Calculated properties

PBEsol run on Al2Mg2S2Se3, neutral antisite Al on the Mg sublattice (AlMg) in a sheet, 36-atom cell finished: calculated widest gap near the Fermi level = 1.422 eV, calculated gap between filled and empty levels = 0.000 eV